Simulation summary

Task: estimate the r2SCAN meta-GGA result for Pb2CdWO6 in C2, monoclinic.
Answer: crystal density 9.49 g cm⁻³, energy relative to competing phases 20 meV per atom and crystal binding energy relative to isolated atoms 4.91 eV/atom

Task: estimate the DFT (PBE) result for Ba3BiN in P63/mmc, hexagonal.
Answer: crystal density 6.05 g cm⁻³, energy relative to competing phases -121 meV per atom and crystal binding energy relative to isolated atoms 3.53 eV/atom

Q: What does r2SCAN meta-GGA give for BaGdLuO4 in Cmcm?
A: The E_f is -3.49 eV/atom.

Q: What does r2SCAN meta-GGA give for Nb5Al4C8 in R-3m, rhombohedral?
A: The E_f is -0.42 eV/atom.

Task: estimate the r2SCAN meta-GGA result for GdNi2 in Fd-3m, cubic.
Answer: elastic shear modulus 49 GPa and elastic modulus (E) 129 GPa

Q: What does HSE06 hybrid DFT give for LiZrRhSn in F-43m, cubic?
A: The calculated band gap E_g is 1.76 eV.

Task: estimate the r2SCAN+D4 result for YBr in C2/m, monoclinic.
Answer: cell volume per atom 29.0 Å³/atom

Q: What does r2SCAN meta-GGA give for Cu2Mg3Ni2O8 in C2/m, monoclinic?
A: The cell volume per atom is 9.6 Å³/atom.

Q: What does HSE06 hybrid DFT give for KTlCl4 in I41/a, tetragonal?
A: The calculated band gap E_g is 3.67 eV.

Task: estimate the r2SCAN+rVV10 result for Cu2AlBS4 in P2221, orthorhombic (ISPIN = 1).
Answer: crystal density 3.80 g cm⁻³ and crystal binding energy relative to isolated atoms 4.52 eV/atom

Task: estimate the PET-MAD, harmonic (on a structure that the potential relaxed and DFT didn't) result for CaAl2O(BO3)2 in R32, rhombohedral.
Answer: frequency of the softest zone-centre optic mode with a machine-learning interatomic potential (negative when imaginary) 38 cm-1, MLIP highest zone-center phonon frequency without the non-analytical correction 1258 cm-1, lowest cell-doubling zone-boundary phonon frequency (MLIP, imaginary modes shown as negative) 22 cm-1, most negative phonon frequency (MLIP, 0 if no imaginary modes) 0 cm-1, upper limit of the phonon spectrum predicted by an ML potential 1345 cm-1 and mean phonon frequency ⟨ω⟩ (MLIP) 539 cm-1

Task: estimate the DFT (PBE) result for MgCoH3 in Pm-3m.
Answer: cell volume per atom 7.2 Å³/atom

Task: estimate the optB88-vdW result for TlHgS2 in I222, orthorhombic.
Answer: total magnetic moment per atom 0.00 μB per atom

Q: What does r2SCAN meta-GGA give for Mg2MnPt3 in P4/mmm?
A: The E_f is -0.84 eV/atom.

Q: What does r2SCAN+rVV10 give for CrBrCl2 in C2/m?
A: The cell volume per atom is 23.6 Å³/atom.

Task: estimate the DFT (PBE) result for Ga2BiSb in I-42d, tetragonal.
Answer: total magnetic moment per atom 0.00 μB per atom

Task: estimate the r2SCAN+rVV10 result for Ba3P2Se8 in C2/c, monoclinic.
Answer: E_f -1.30 eV/atom

Task: estimate the DFT (PBE) result for Na3AlH4I2 in Cmcm, orthorhombic.
Answer: E_f -0.55 eV/atom

Q: What does r2SCAN+U give for MnPdF4 in P2/c?
A: The total magnetic moment per atom is 0.50 μB per atom.

Task: estimate the DFT (PBEsol) result for Li2CaSiO4 in I-42m, tetragonal.
Answer: total magnetic moment per atom 0.00 μB per atom

Task: estimate the DFT (PBE) result for Dy5Tl3 in P63/mcm, hexagonal.
Answer: E_f -0.31 eV/atom

Task: estimate the DD-r2SCANH with spin-orbit coupling result for Li5GaO4 in Pbca.
Answer: E_g^dir − E_g (DD-r2SCANH) 0.00 eV

Task: estimate the r2SCAN+U result for Li4Mn5O11 in P-1, triclinic.
Answer: crystal density 4.23 g cm⁻³ and energy relative to competing phases 70 meV per atom

Q: What does r2SCAN meta-GGA give for KIrCl2F4 in C2/c, monoclinic?
A: The maximum atomic magnetic moment μ_max is 0.81 Bohr magnetons, the μ_0M is 0.00 T and the ferromagnetic stabilization energy relative to the lowest competing magnetic order is -9 meV per magnetic atom.